Simulation summary

Task: estimate the r2SCAN+D3(BJ)-ATM result for hydrogen on the oxygen site in tetragonal strontium molybdate (12.5% H-doped).
Answer: net magnetic moment of the simulation cell (spin only) 1 μ_B

Q: What does DFT-r2SCAN give for Co substituting for Al in AlN in F-43m (12.5% Co)?
A: The net magnetic moment of the simulation cell (spin only) is 4 μ_B and the largest single-site spin moment (m_max) is 2.719 μ_B.